DFT results

[r2SCAN] CoPt2S4 (space group Imma, no. 74), single Co ↔ Pt site swap, charge: 0: total energy change on exchanging the positions of two nearby atoms = -0.17 eV
[r2SCAN] Co2NiIrAl4 (space group R-3m, no. 166), single Ir ↔ Ni site swap, charge: 0: total energy change on exchanging the positions of two nearby atoms = 0.05 eV